Simulation summary

gas-phase reaction SiH3Cl → SiH2Cl + H by a collision-limit estimate on ωB97M(2)//PBE0-D3(BJ) with Lindemann falloff (remark: not checked against measurements) -> log10(k_max / s⁻¹) at 300 °C in 100 Pa N2, with k_max an upper bound on the rate constant -21.0
cubic AlLa3C [Pm-3m, cubic], r2SCAN-relaxed structure by PBEsol + Boltzmann transport with a constant relaxation time (remark: the same calculation in r2SCAN missed its lab check on Hall coefficients for a constant mean free path) -> ordinary low-field Hall coefficient RH at 295 K (negative for electrons) 5.59 ×10⁻¹⁰ m³/C
reaction TiCl4(g) + 1/2 [AlCl3]2(g) + 7/2 H2(g) → TiAl(s) + 7 HCl(g) by RPBE//rev-vdW-DF2 (remark: this method missed its lab check, putting depositions too far uphill) -> reaction energy from total electronic energies 7.21 eV, free energy change of the reaction at 200 °C, 1 bar of each gas 5.80 eV, free energy change of the reaction at 300 °C, 1 bar of each gas 5.50 eV, free energy change of the reaction at 400 °C, 1 bar of each gas 5.21 eV
rutile TiO2 [P42/mnm], Bi on Ti's site, with the pure elements as reservoirs by HSE06 (remark: a hybrid suits this metal reservoir poorly; not checked against measurements) -> E_form (EF at midgap) 7.65 eV, most stable charge state with the Fermi level at midgap 1 e, formation energy E_f of the defect with charge +1 for a Fermi level at the top of the valence band 5.95 eV, formation energy E_f of the defect with charge -1 for a Fermi level at the top of the valence band 9.92 eV
gas-phase dissociation CaMe⁻ → Ca + CH3⁻ by ωB97M-V//ωB97X-D3(BJ) (remark: not checked against measurements) -> energy of dissociation at 0 K 2.23 eV
gaseous ZnMe(SMe), name: (methanethiolato)(methyl)zinc by r²SCAN-D4//ωB97X-D3(BJ) (remark: not checked against measurements; the ion is at best metastable) -> adiabatic electron affinity EA_ad 0.08 eV, first VDE of the corresponding monoanion 1.04 eV
sandwich of non-crystalline HfO2 between TiN(001) slabs (oxygen content raised by 5.2 atoms per nm²), O atom (bonded to 3 Hf at 2.03 to 2.16 Å; 2.2 Å from the defect's centre; 4.1 Å into the amorphous HfO2 from the electrode's outer plane) at an O vacancy (4.2 Å into the amorphous HfO2 from the electrode's outer plane) in a stack by r²SCAN ΔSCF (remark: atoms' shifts narrowly missed their lab check; one small model of the interface; the stack has a lower, rebuilt form; includes a wider rearrangement of the stack; the shift's zero is unsure by a few tenths of an eV) -> O 1s BE shift (reference: mean peak position in defect-free amorphous HfO2, 3–5.5 Å from the metal) 0.52 eV
aqueous half-reaction [Ru(C2H3N3)(H2O)5]³⁺ + e⁻ ⇌ [Ru(C2H3N3)(H2O)5]²⁺, ligand, in any protonation state: 1,2,4-triazole by ωB97M-V/SMD//B3LYP-D4 with no outer waters and a literature proton hydration energy (remark: this method missed its lab check; the method's mean absolute error on like measurements is 0.49 V) -> standard reduction potential E° versus the standard hydrogen electrode 1.03 V